Simulation summary

Crystal  Symmetry  Case  Method  Remark  Result
CuPtNi2Al2  Amm2  +1.6% uniaxial strain along [001], other dimensions held  HSE  -  density of states within about 0.2 eV of the Fermi level 0.301 states/eV per atom; energy relative to the unstrained cell 2.351 meV/atom; uniaxial stress, positive in tension 3.583 GPa
Ni3Ag6InSb  Cm  +1% uniaxial strain along [010]  LDA  -  computed band gap 0.00 eV
LuInH4F2  I4/mmm  -  GGA-PBEsol  -  electron effective mass 0.32 m_e
Cs3AuGe4  Pmmn  -1.5% uniaxial strain along [010], other dimensions held  r²SCAN  -  energy relative to the unstrained cell 0.969 meV/atom; uniaxial stress, positive in tension -0.393 GPa
Sr2Cu2SnSe5  C2/m  -  GGA-PBEsol  -  volume 23.0 Å³/atom
Mn2Fe5Ni  Imm2  -  GGA-PBEsol  -  density of states within about 0.2 eV of the Fermi level 1.168 states/eV per atom; spin polarisation near the Fermi level 4.84 %; largest spin moment on one atom 1.649 μB
TiWCSi  R3m  on the lattice of ZrWCSi  LAK  -  density of states within about 0.2 eV of the Fermi level 0.478 states/eV per atom; mean Fermi velocity 3.623 10⁵ m/s
Mo2TiN  P63/mmc  -  r²SCAN  doubtful: it includes the strain energy of another functional's geometry  formation energy -0.16 eV/atom
Co7Pb  I4/mmm  -  MACE-MPA-0 (machine-learned potential)  -  volume 12.5 Å³/atom
Mg5S3Se2  Immm  -  GGA-PBEsol  without LO-TO splitting  highest zone-center phonon 333 cm-1
1T-hafnium diselenide  -  +3% uniaxial strain along [0001]  MACE-MPA-0+D3(BJ) (machine-learned potential)  -  energy relative to the unstrained cell 1.822 meV/atom; uniaxial stress, positive in tension 0.697 GPa
TiReS3Se  R3m  -  BEEF-vdW  -  density of states within about 0.2 eV of the Fermi level 0.638 states/eV per atom; spin polarisation near the Fermi level 35.42 %; largest spin moment on one atom 0.215 μB
CoNiP  P4/nmm  -1.5% biaxial strain in the (100) plane  OFR2  doubtful: the average over energy may be far from the value at the Fermi level itself, and can even change the other way  density of states within about 0.2 eV of the Fermi level 0.189 states/eV per atom
CrNbCN  P4/mmm  -  AM05  doubtful: it includes the strain energy of another functional's geometry  formation energy -0.48 eV/atom
orthorhombic MgSiN2  Pna21  -0.8% uniaxial strain along [001]  mBJ  -  hole mass (harmonic mean over directions) 1.637 m_e
Ir2CoPtSi2  P3m1  -  optB88-vdW  -  density of states within about 0.4 eV of the Fermi level 0.654 states/eV per atom; spin polarisation near the Fermi level -34.62 %; largest spin moment on one atom 1.207 μB